crystal	space group	case	functional	largest on-site spin moment [μ_B]
CdCoO2	P-4m2, no. 115	uniaxial [110] strain of +1%	LAK	2.579